{"compound": "YbBiO4", "space_group": "I41/amd", "method": "PBEsol", "cell volume per atom [A^3/atom]": 15}